We ran vdW-DF2 on Hg substituting for Al in delafossite AgAlO2 (R-3m) (1 in 7) and found that its total spin moment m$_{s}$ of the cell is 0.999 Bohr magnetons and its maximum atom-resolved spin moment is 0.137 Bohr magnetons.
We ran r²SCAN on Bi$_{2}$MnO$_{6}$Pd (No. 146) (remark: not the ground state; doubtful) and found that its calculated largest eigenvalue gap in the neighborhood of the Fermi level is 0.537 eV and its calculated electronic gap between occupied and empty levels is 0.537 eV.
When a Ga dopant on a B site in B$_{2}$Ir$_{2}$Sr (No. 70) (1 in every 12 substituted) is calculated with r²SCAN, the a-axis lattice constant is 6.099 angstrom, the b-axis lattice constant is 9.494 angstrom, the lattice constant c is 10.89 angstrom, the average distance from the dopant site to its 4 nearest neighbors is 2.377 angstrom and the ΔV/V (per-atom volumes) is 3.065 %.
We ran PBEsol on a neutral missing N atom (next to 2 Al, 1 In and 3 Sc) in AlInN$_{6}$Sc$_{4}$ (No. 6) (supercell size: 24 atoms, reference: pure elements) and found that its E$_{form}$ is 2.92 eV.
When neutral interstitial O in Ca$_{3}$CuO$_{6}$Rh (No. 15) (supercell size: 44 atoms) is calculated with PBEsol (remark: doubtful: the moment doesn't fit the electron count, so bands are partly filled on this k-mesh), the total spin moment m$_{s}$ of the cell is 1.693 Bohr magnetons and the maximum atom-resolved spin moment is 0.483 Bohr magnetons.
We ran LDA on SSe$_{2}$TeTiZr (No. 10) and found that its electronic DOS in a window of about ±0.4 eV centered on the Fermi energy is 0.339 states/eV per atom.
We ran r²SCAN on O$_{3}$PbS (010) (No. 11) (10.6 Å slab) and found that its electron affinity is 2.85 eV.
We ran LDA on Hg$_{4}$Se$_{2}$Te$_{3}$Zn (11-20) (No. 160) (4.4 Å slab) and found that its electron affinity is 3.91 eV.
When FePd$_{9}$Sn$_{2}$ (No. 123) is calculated with MVS, the electronic DOS in a window of about ±0.4 eV centered on the Fermi energy is 0.498 states/eV per atom, the spin polarization P close to the Fermi level is -15.66 % and the maximum atom-resolved spin moment is 3.560 Bohr magnetons.
We ran r²SCAN on Al$_{6}$Co$_{2}$Cu$_{3}$Ni (No. 6) and found that its mean nearest-neighbour (NN) distance of cobalt for a coordination number of 8 is 2.463 angstrom and its mean nearest-neighbour (NN) distance of copper for a coordination number of 8 is 2.537 angstrom.
We ran optB88-vdW on a W dopant on a Ti site in gamma′-Co$_{3}$Ti (1 in every 8 substituted) and found that its electronic DOS in a window of about ±0.4 eV centered on the Fermi energy is 1.283 states/eV per atom and its maximum atom-resolved spin moment is 0.000 Bohr magnetons.
We ran PBEsol on a neutral As vacancy (site 3 of 3) in In6PAs5 (R3) (48-atom cell) and found that its calculated largest eigenvalue gap in the neighborhood of the Fermi level is 0.486 eV and its calculated electronic gap between occupied and empty levels is 0.000 eV.
We ran HSE06 on Si substituting for B in AlB3N4 (P-43m) (1 in 12) (remark: doubtful: it includes the strain energy of another functional's geometry) and found that its ΔE$_{sub}$ is 3.00 eV.
When Co substituting for Pd (site 1 of 5) in NbPd14Zn (P4/mmm) (1 in 28) is calculated with r²SCAN, the ΔE$_{sub}$ is 0.14 eV.
When Ag$_{4}$Al$_{3}$ (No. 146) is calculated with PBEsol, the electronic DOS in a window of about ±0.4 eV centered on the Fermi energy is 0.307 states/eV per atom.
We ran WC on SSe$_{2}$Sr$_{3}$ (No. 164) and found that its electron effective mass is 0.40 m₀.
We ran LDA on Ag$_{5}$Sc$_{4}$Zr (110) (No. 123) (9.5 Å slab) (remark: doubtful: it includes the strain energy of another functional's geometry) and found that its surface energy σ is 1.50 J m⁻².
We ran r²SCAN+rVV10 on a Rh dopant on a Cu site in chalcopyrite CuGaS$_{2}$ (1 in every 8 substituted) and found that its total spin moment m$_{s}$ of the cell is 2 Bohr magnetons and its maximum atom-resolved spin moment is 1.139 Bohr magnetons.
When a neutral P vacancy (site 3 of 4) in Al5P4Sb (Cm) (50-atom cell, from the pure elements) is calculated with MACE-MPA-0 (machine-learned potential), the E$_{form}$ is 3.36 eV.
When a Sn dopant on an In site (site 2 of 3) in InTe (No. 12) (1 in every 18 substituted) is calculated with PBEsol+D3(BJ) (remark: doubtful: it includes the strain energy of another functional's geometry), the ΔE$_{sub}$ is 0.50 eV.
We ran PBEsol on MoRuSi$_{3}$VZr$_{3}$ (No. 6) and found that its E$_{form}$ is -0.79 eV per atom.
We ran PBEsol+DMFT on Mn2CrGeS6 (R3) and found that its maximum long-time d-shell magnetic moment in the paramagnetic phase is 2.911 Bohr magnetons and its largest instantaneous d-shell magnetic moment is 3.193 Bohr magnetons.
We ran PBEsol on an isolated sheet of SSeW and found that its calculated largest eigenvalue gap in the neighborhood of the Fermi level is 1.706 eV and its calculated electronic gap between occupied and empty levels is 1.706 eV.
When a neutral missing S atom (site 6 of 8) in Mo$_{2}$S$_{8}$TaV (No. 156) (supercell size: 36 atoms) is calculated with r²SCAN, the electronic DOS in a window of about ±0.4 eV centered on the Fermi energy is 0.226 states/eV per atom and the maximum atom-resolved spin moment is 0.968 Bohr magnetons.